Computed values

| crystal | symmetry | theory | remark | formation energy [eV/atom] | measured |
|---|---|---|---|---|---|
| BaCaSn2O6 | P4/mmm | MACE-MPA-0 (machine-learned potential) | - | -2.28 | - |
| Zn3BiFeO6 | Cm | PBE+U | - | -1.67 | - |
| InGaSb2 | P3m1 | GGA-PBEsol | - | -0.07 | - |
| InGaSSe | P3m1 | PBE+D3(BJ)-ATM | - | -0.56 | - |
| Sc2Ni12P7 | P-6 | GGA-PBE | - | -0.76 | - |
| CoCu | P-6m2 | GGA-PBEsol | - | 0.16 | - |
| In6Se7 | P21/m | LDA | doubtful: it includes the strain energy of another functional's geometry | -0.47 | - |
| ordered Ta0.5Nb0.5N | Imm2 | GGA-PBE | - | -1.23 | - |
| In4PbSi | R3m | GGA-PBE | doubtful: it includes the strain energy of another functional's geometry | 0.19 | - |
| KVAs | P4/nmm | GGA-PBEsol | - | -0.35 | - |
| ZnGeAs2 | P-4m2 | r²SCAN | - | -0.21 | ZnGeAs2 (I-42d): formation enthalpy = -73.2 kJ/mol, or -0.19 eV/atom |
| Pr2ZnTiO6 | Fm-3m | r²SCAN | doubtful: it includes the strain energy of another functional's geometry | -3.05 | - |